Hf-Ni-Rh-Pt compound HfNiRhPt (space group Pmmm)
functional: r2SCAN
principal EFG component V_zz at the Hf site: -4.31 ×10²¹ V/m²
EFG asymmetry (Hf): 0.72
abs(C_Q) for Hf: 351 MHz
highest Hf NQR frequency: 71.0 MHz

Cr(110) in contact with AlPO4(10−12)
functional: r²SCAN+rVV10
remark: this method failed a lab check: a work of adhesion's change between two substrates
W_sep: 1.51 J/m²
work of adhesion W_ad (at most 2γ_metal): 1.51 J/m²
wetting angle θ: 124 degrees

IrAs3 (space group Im-3), at 300 K
functional: r2SCAN
frequency at which the normalised accumulated lattice thermal conductivity reaches 50%: 55 cm⁻¹
frequency at which the normalised accumulated lattice thermal conductivity reaches 90%: 121 cm⁻¹

Eu-Pb compound EuPb (space group P4/mmm)
functional: PBEsol
electronic mean free path λ at T = 300 K weighted by contribution to the current: 7.5 nm
absolute spin polarisation of the current: 0.0 %

monoclinic ZrO2, Nb incorporated on the Zr sublattice
functional: r²SCAN with HSE06 band edges
donor level (1+/0) above E_v: 3.92 eV
donor level (1+/0) below E_c: 1.28 eV
acceptor level (0/1−) below E_c: 0.80 eV

La-Rh-Pt-Ga compound La2Rh3PtGa4 (space group P-4m2)
functional: r2SCAN
principal EFG component V_zz at the Pt site: 16.7 ×10²¹ V/m²
EFG asymmetry (Pt): 0.00

Mo-Ni-Pt compound MoNi3Pt3 (space group P6_3/m)
functional: r2SCAN
principal EFG component V_zz at the Ni site: -2.17 ×10²¹ V/m²

Sr2NdTaO6 (strontium neodymium tantalum oxide) (space group P2_1/c), missing Nd atom
functional: r²SCAN with HSE06 band edges
remark: 4f levels left out
triple donor level (3+/2+) above E_v: 0.70 eV
triple donor level (3+/2+) below E_c: 4.57 eV